Calculations on MoSbO4 (space group Pna21) (u: 1.3, j: 0.3, bands: r2scan, kelvin: 600) with r²SCAN+DMFT on the frontier bands at 600 K with U = 1.3 eV, paramagnetic yield a long-lived local moment along one axis from paramagnetic DMFT on the frontier bands of 1 Bohr magnetons.